Computed values

O diffusion in bulk Ru / RPBE+D4 (remark: the same calculation in r2SCAN missed its lab check) / migration energy of the O interstitial 0.96 eV